Calculated properties

Task: estimate the r²SCAN+rVV10 result for InMe3 adsorbed on Si(100)-(2×1), with one F on each dimer atom (undissociated, 0.85 molecules/nm²) (remark: not checked against measurements; at best metastable, as a reacted form is lower in r2SCAN+rVV10).
Answer: ΔE<sub>ads</sub> (negative means binding) -0.53 eV

Q: What does HSE06-D3//r²SCAN+rVV10 give for AlEt3 adsorbed on α-cristobalite SiO2(101) with 2.4 OSiMe3 and 2.4 OH per nm² (undissociated, 0.61 molecules/nm²) (remark: not checked against measurements; distant slab atoms move, so it may depend on the cell's size; one of several forms of this termination; counts from the monomer, though the vapour can be largely dimers)?
A: The ΔE<sub>ads</sub> (negative means binding) is -1.05 eV.

Task: estimate the rev-vdW-DF2//r²SCAN+rVV10 result for SiMe3(NEt2) adsorbed on hydroxylated monoclinic HfO2(-111), with 2.3 terminal OH and 2.3 bridging OH per nm² (coverage 0.76 per nm², intact) (remark: not checked against measurements).
Answer: ΔE<sub>ads</sub> (negative means binding) -0.85 eV

Task: estimate the ωB97M-V//r²SCAN+rVV10 result for Si(NCO)<sub>4</sub> bound to hydroxylated α-Al<sub>2</sub>O<sub>3</sub>(0001), areal density of bridging OH 15.3/nm² (undissociated, 0.73 molecules/nm²) (remark: not checked against measurements).
Answer: ΔE<sub>ads</sub> (negative means binding) -1.03 eV